Task: estimate the MS-B86bl result for Rb3WS4 (I-43m, #217).
Answer: average volume per atom 35.4 Å3/atom

Q: What does LDA give for RbPdH3 (P63/mmc, #194)?
A: The average volume per atom is 15.0 Å3/atom.

Task: estimate the r²SCAN result for Nb2FePtSn2 (I-42d, #122) (+1.5% biaxial strain parallel to (100)).
Answer: average volume per atom 19.2 Å3/atom

Task: estimate the GGA-PBEsol result for ordered RbAgSe0.5Te0.5 (P-6m2, #187) (-1% biaxial strain parallel to (10-10)).
Answer: average volume per atom 30.7 Å3/atom

Q: What does N12-SX give for HfCo3B (Pm-3m, #221)?
A: The average volume per atom is 11.1 Å3/atom.

Q: What does EAM (force field) give for NiAu3 (P4/mmm)?
A: The average volume per atom is 15.5 Å3/atom.

Task: estimate the GGA-PBEsol result for ordered Ga0.75Al0.25Sb (Amm2, #38) (ε_[001] = -1.2%, uniaxial).
Answer: average volume per atom 28.6 Å3/atom

Q: What does MS-B86bl give for Ba2Ga3Si (P6/mmm, #191)?
A: The average volume per atom is 28.2 Å3/atom.

Q: What does HISS give for Cu3Au-type Mn3Ge (remark: doubtful)?
A: The average volume per atom is 17.5 Å3/atom.

Q: What does PET-MAD-S 1.6 (machine-learned potential) give for NiPtB2 (I-4m2, #119) (at a pressure of 4.5 GPa)?
A: The average volume per atom is 12.2 Å3/atom.

Task: estimate the MS-B86bl result for ordered Sn0.25Si0.75 (Pmmn, #59).
Answer: average volume per atom 23.6 Å3/atom

Q: What does PBEsol+D3(BJ) give for Li2TeIBr5 (Cm, #8)?
A: The average volume per atom is 26.3 Å3/atom.

Task: estimate the PET-MAD-S 1.6+D3(BJ) (machine-learned potential) result for BSe (boron monoselenide) (R-3m, #166) (-0.8% biaxial strain parallel to (0001)).
Answer: average volume per atom 15.5 Å3/atom

Q: What does r²SCAN give for CsKNaH2F (I4mm, #107)?
A: The average volume per atom is 22.6 Å3/atom.

Task: estimate the r2SCAN+rVV10 result for RuRh4Al5 (P4/mmm, #123).
Answer: average volume per atom 13.1 Å3/atom

Q: What does GGA-PBEsol give for CaInMnF6 (P312, #149) (remark: doubtful)?
A: The average volume per atom is 16.6 Å3/atom.